At the DFT-PBEsol level, tetragonal BeAg₂SiS₄ (#121) shows a mean electron mass of 0.25 electron masses.

At the DFT-r2SCAN level, monoclinic ScInF₄ (#15) (remark: doubtful) shows a mean electron mass of 2.31 electron masses.

At the DFT-HSE06 level, trigonal CaSnSeO₆ (#149) shows a mean electron mass of 0.45 electron masses.

According to DFT-PBEsol, monoclinic BeCu₂BrCl₃ (#8) has a mean electron mass of 0.33 electron masses.

According to DFT-PBEsol, In5Cl2Br3 (C2/m) (remark: doubtful) has a mean electron mass of 0.23 electron masses.

According to DFT-PBEsol, orthorhombic BeCd₂S₂Se (#44) has a mean electron mass of 0.16 electron masses.

At the DFT-PBEsol level, tetragonal KLiHgTe₂ (#119) shows a mean electron mass of 0.09 electron masses.

At the DFT-PBEsol level, rhombohedral BaTa₂As₂O₁₁ (#166) shows a mean electron mass of 0.63 electron masses.

At the mBEEF level, cubic K₂NaBi (#216) shows a mean electron mass of 0.07 electron masses.

According to DFT-r2SCAN, monoclinic MgCu₂GeTeSe₃ (#8) has a mean electron mass of 0.09 electron masses.

According to LDA+SOC, hexagonal K₂Be₂PAs (#187) (remark: doubtful) has a mean electron mass of 0.28 electron masses.

According to r2SCAN+D3(BJ)-ATM, cubic CsRbZnTe (#216) has a mean electron mass of 0.37 electron masses.

At the PBEsol+D3(BJ) level, monoclinic HgBeZn₂S₂Se₂ (#3) shows a mean electron mass of 0.12 electron masses.

According to DFT-r2SCAN, rhombohedral In₅Al₂P₇ (#160) has a mean electron mass of 0.12 electron masses.

At the LAK level, LaSeF (R-3m) shows a mean electron mass of 0.83 electron masses.

According to DFT-HSE06, rhombohedral Ca₂AuN (#166) has a mean electron mass of 0.20 electron masses.